DFT results

Crystal & Case & Theory & Remark & Result \\
\hline
low-density a-InGaZnO4 (ρ = 5.53 g/cm³) & Zn atom (bonded to 4 O; 3.52 Å from the defect) at interstitial H (charge +1; as a hydroxyl; nearest metals In at 2.6 Å, Ga at 2.6 Å, In at 3.0 Å, Ga at 3.0 Å and Zn at 3.5 Å) & HSE06 on r²SCAN geometries & such values missed their lab check; a learned potential made the glass; includes a lasting rearrangement of the glass & quadrupole coupling C_Q of ⁶⁷Zn -21.9 MHz \\
amorphous In-Ga-Zn-O (In:Ga:Zn = 2:1:2) & Zn atom (bonded to 5 O; 3.82 Å from the defect) at interstitial H (charge -1; as H on metal; nearest metals Zn at 1.5 Å, Zn at 1.9 Å, Zn at 2.3 Å, In at 2.7 Å and Zn at 3.3 Å) & LAK on r²SCAN geometries & such values missed their lab check; a learned potential made the glass; usually not the lowest form at this charge; includes a lasting rearrangement of the glass & quadrupole coupling C_Q of ⁶⁷Zn -18.0 MHz \\
amorphous In-Ga-Zn-O (In:Ga:Zn = 1:1:2) & Zn atom (bonded to 4 O; 3.95 Å from the defect) at an O vacancy holding one H (charge -1; as H on metal; the missing O was bonded to 2 Ga and 1 Zn; nearest metals Ga at 1.6 Å, Zn at 2.0 Å, In at 3.0 Å, Zn at 3.2 Å and Zn at 3.4 Å) & DFT (r2SCAN) & such values missed their lab check; a learned potential made the glass; it may ionize in a larger cell; metals trap two of the electrons, and in HSE06 such forms are almost never as stable as charge +1; includes a lasting rearrangement of the glass & quadrupole coupling C_Q of ⁶⁷Zn -15.5 MHz; field-gradient asymmetry η 0.56 \\
amorphous In-Ga-Zn-O (In:Ga:Zn = 1:3:6) & Zn atom (bonded to 5 O; 3.63 Å from the defect) at an O vacancy holding one H (charge -1; as H on metal; the missing O was bonded to 1 In, 1 Ga and 2 Zn; nearest metals Ga at 1.9 Å, Zn at 2.0 Å, Zn at 2.3 Å, In at 2.9 Å and Zn at 3.5 Å) & HSE06 on r²SCAN geometries & such values missed their lab check; a learned potential made the glass; it may ionize in a larger cell; metals trap two of the electrons, and in HSE06 such forms are almost never as stable as charge +1 & quadrupole coupling C_Q of ⁶⁷Zn 12.8 MHz \\
amorphous In-Zn oxide (In:Zn = 1:2) & Zn atom (bonded to 3 O; to 4 O without the defect; 2.76 Å from the defect) at interstitial H (charge -1; as a hydroxyl; nearest metals Zn at 2.5 Å, Zn at 2.5 Å, In at 2.5 Å, Zn at 2.6 Å and Zn at 2.8 Å) & LAK on r²SCAN geometries & such values missed their lab check; a learned potential made the glass; metals trap two of the electrons, and in HSE06 such forms are almost never as stable as charge +1 & quadrupole coupling C_Q of ⁶⁷Zn 18.4 MHz \\
amorphous In-Ga-Zn-O (In:Ga:Zn = 1:1:4) & Zn atom (bonded to 4 O; 3.98 Å from the defect) at interstitial H (charge -1; as H on metal; nearest metals Zn at 1.6 Å, Zn at 1.7 Å, Zn at 2.9 Å, Ga at 3.2 Å and In at 3.5 Å) & LAK on r²SCAN geometries & such values missed their lab check; a learned potential made the glass; usually not the lowest form at this charge; includes a lasting rearrangement of the glass & quadrupole coupling C_Q of ⁶⁷Zn 24.4 MHz \\
amorphous InZnO_x (In/Zn = 1/1) & Zn atom (bonded to 4 O; to 5 O without the defect; 1.91 Å from the defect) at an O vacancy (charge 0; the missing O was bonded to 1 In and 3 Zn; nearest metals Zn at 1.4 Å, Zn at 1.8 Å, Zn at 1.9 Å, In at 2.3 Å and Zn at 3.0 Å) & HSE06 on r²SCAN geometries & such values missed their lab check; a learned potential made the glass & quadrupole coupling C_Q of ⁶⁷Zn 6.4 MHz \\
amorphous InZnO_x (In/Zn = 1/3) & Zn atom (bonded to 4 O; 3.31 Å from the defect) at interstitial H (charge -1; as H on metal; nearest metals Zn at 1.7 Å, Zn at 1.7 Å, Zn at 2.9 Å, In at 2.9 Å and Zn at 3.1 Å) & HSE06 on r²SCAN geometries & such values missed their lab check; a learned potential made the glass; usually not the lowest form at this charge & quadrupole coupling C_Q of ⁶⁷Zn 19.3 MHz \\
amorphous In-Ga-Zn-O (In:Ga:Zn = 2:1:3) & Zn atom (bonded to 4 O; 1.99 Å from the defect) at an O vacancy (charge 0; the missing O was bonded to 1 In, 1 Ga and 2 Zn; nearest metals Ga at 1.7 Å, In at 1.9 Å, Zn at 2.0 Å, Zn at 2.6 Å and Ga at 2.8 Å) & LAK on r²SCAN geometries & such values missed their lab check; a learned potential made the glass; it may ionize in a larger cell & quadrupole coupling C_Q of ⁶⁷Zn 28.9 MHz \\
amorphous Ga-Zn oxide (Ga:Zn = 1:5) & Zn atom (bonded to 4 O; 3.00 Å from the defect) at interstitial H (charge -1; as H on metal; nearest metals Zn at 1.6 Å, Zn at 2.7 Å, Zn at 2.8 Å, Zn at 3.0 Å and Zn at 3.2 Å) & LAK on r²SCAN geometries & such values missed their lab check; a learned potential made the glass; usually not the lowest form at this charge; includes a lasting rearrangement of the glass & quadrupole coupling C_Q of ⁶⁷Zn 32.8 MHz \\
amorphous In-Ga-Zn-O (In:Ga:Zn = 1:3:2) & Zn atom (bonded to 4 O; 3.50 Å from the defect) (the higher in coupling of 2 such) at an O vacancy holding one H (charge -1; as H on metal; the missing O was bonded to 3 Ga; nearest metals Ga at 1.4 Å, In at 2.1 Å, Zn at 2.4 Å, Ga at 3.3 Å and Ga at 3.4 Å) & HSE06 on r²SCAN geometries & such values missed their lab check; a learned potential made the glass; metals trap two of the electrons, and in HSE06 such forms are almost never as stable as charge +1; the sign means little, as η is near 1 & quadrupole coupling C_Q of ⁶⁷Zn 30.2 MHz \\
amorphous GaZnO_x (Ga/Zn = 2/1) & Zn atom (bonded to 5 O at 1.99 to 2.16 Å), non-defective cell, melt-quench realization 1 & DFT (r2SCAN) & such values missed their lab check; a learned potential made the glass & quadrupole coupling C_Q of ⁶⁷Zn 17.7 MHz; field-gradient asymmetry η 0.29 \\
amorphous In-Ga-Zn oxide (In:Ga:Zn = 5:1:6) & Zn atom (bonded to 3 O; to 4 O without the defect; 2.97 Å from the defect) at an O vacancy (charge +2; the missing O was bonded to 1 In, 1 Ga and 2 Zn; nearest metals In at 2.2 Å, Zn at 2.6 Å, Zn at 2.8 Å, Ga at 2.9 Å and Zn at 3.0 Å) & DFT (r2SCAN) & such values missed their lab check; a learned potential made the glass; the structure isn't a minimum in HSE06 & quadrupole coupling C_Q of ⁶⁷Zn 55.8 MHz; field-gradient asymmetry η 0.27 \\
amorphous In-Ga-Zn-O (In:Ga:Zn = 4:2:3) & Zn atom (bonded to 5 O; to 4 O without the defect; 3.55 Å from the defect) at an O vacancy (charge +2; the missing O was bonded to 2 In, 1 Ga and 1 Zn; nearest metals Zn at 1.8 Å, Ga at 2.5 Å, In at 2.6 Å, In at 2.7 Å and Zn at 3.5 Å) & HSE06 on r²SCAN geometries & such values missed their lab check; a learned potential made the glass; the structure isn't a minimum in HSE06; the sign means little, as η is near 1 & quadrupole coupling C_Q of ⁶⁷Zn -18.6 MHz \\